Calculated properties

PBE0-D3(BJ)//ωB97X-D3(BJ) predicts that gaseous NiCl2(NH3) (name: amminedichloronickel) (remark: the singlet is spin-contaminated, so the true gap may differ much) has an electronic energy of the singlet relative to the triplet of 0.44 eV.
r2SCAN-D4//ωB97X-D3(BJ) gives gaseous Ru(O)H2 (name: dihydridooxoruthenium) (remark: the singlet is spin-contaminated, so the true gap is probably about twice this) an electronic energy of the singlet relative to the triplet of 0.28 eV.
B2GP-PLYP-D3(BJ)//ωB97X-D3(BJ) predicts that gaseous Rh(OH)2⁻ (triplet, anion of: dihydroxorhodium) (remark: the singlet is spin-contaminated, so the true gap is probably about twice this) has an electronic energy of the singlet relative to the triplet of 0.41 eV.
B2GP-PLYP-D3(BJ)//ωB97X-D3(BJ) gives gaseous CrOBr2 (name: dibromooxochromium) (remark: the singlet is spin-contaminated, so the true gap is probably about twice this; spin-contaminated) an electronic energy of the singlet relative to the triplet of 0.01 eV.